Simulation summary

At the LAK with a full core hole on r²SCAN geometries level, an O atom (neighbours Zn at 1.89 Å (which has 4 O), Zn at 1.96 Å (5 O), In at 2.06 Å (5 O)) in amorphous In-Zn-O with In:Zn = 1:1 (defect-free, quenched sample 5, 1 eV broadening, energy scale calibrated to ZnO's measured peak) (remark: such values missed their lab check; a learned potential made the glass) shows an oxygen K-edge XAS onset (0.25 Mb cross-section threshold) of 531.21 eV, an O K-edge XAS centroid (528–548 eV) of 538.55 eV, an E_peak (O K-edge XAS, peak 1 of 4) of 533.7 eV, a position of the 2nd of 4 oxygen K-edge absorption peaks of 536.4 eV, an oxygen K-edge NEXAFS peak position (3rd peak out of 4) of 542.6 eV and a 4th peak energy in O K-XANES (of 4 peaks) of 546.9 eV.

According to r2SCAN, AlSb (space group F-43m) doped with Ge to 1.1×10²¹ cm⁻³ (6.25% substitution of Sb) (periodic array of neutral dopants, at the undoped r2SCAN+rVV10 lattice, site symmetry -43m) (remark: not checked against measurements) has a ⟨d_NN⟩ around Ge of 2.481 Å, a distance of Ge from the ideal lattice position of 0.00 Å and an avg. NN bond length of the replaced host atom (undoped) of 2.667 Å.